r2SCAN+rVV10 shifted to the HSE06 gap gives K2PdBr6 (space group Fm-3m) an absorption coefficient at 589 nm from direct transitions of 10 per μm and an ideal solar cell efficiency for a 0.5 μm thick absorber with direct absorption only of 15.1 %.
r2SCAN meta-GGA gives Mg2AlTaN4 (space group Pmn21) a 3p orbital population per Al atom (occupied states) of 0.9, a centroid of the occupied Al 3p PDOS (E_VBM = 0) of -3.08 eV, a 5d orbital population per Ta atom (occupied states) of 2.8, a centroid of the occupied Ta 5d PDOS (E_VBM = 0) of -2.84 eV, a 2p orbital population per N atom (occupied states) of 4.6 and a centroid of the occupied N 2p PDOS (E_VBM = 0) of -1.93 eV.
r2SCAN meta-GGA gives Hf6NiBi2 (space group P-62m) (remark: metallic, and in good metals electrons carry most of the heat) a Pugh ratio (K/G) of 1.83, a speed of longitudinal sound waves of 3.95 km s⁻¹, a transverse sound velocity of 2.22 km s⁻¹, a mean acoustic wave velocity of 2.47 km s⁻¹, a ΘD of 265 K and a κph,min of 0.61 W m-1 K-1.
r2SCAN meta-GGA gives RhPd2Pt9 (space group P4/mmm) a volume of 15.1 Å3/atom.